r²SCAN on PBEsol geometries predicts that tin atoms randomly occupying aluminum lattice sites in Al in Fm3̄m (c = 5.8/100 per lattice site) has an estimated relative weight of Al states in the Fermi-level PDOS of 82 % and an estimated relative weight of Sn states in the Fermi-level PDOS of 18 %.